First-principles data

| formula | case | method | remark | surface energy σ [J/m²] |
|---|---|---|---|---|
| orthorhombic rhodium monogermanide(001) | thickness t = 6.5 Å | DFT (r2SCAN) | doubtful: it includes the strain energy of another functional's geometry | 1.68 |